- YIr4Ga6 (space group P-6m2): r²SCAN free-carrier plasma energy without interband screening 4.35 eV, lowest principal unscreened plasma frequency 3.21 eV, first (lowest) plasmon energy 17.77 eV, −ε_1/ε_2 at 633 nm 0.09, total solar absorptance of an opaque surface 38 %, visible light transmittance of a 10 nm film 24 %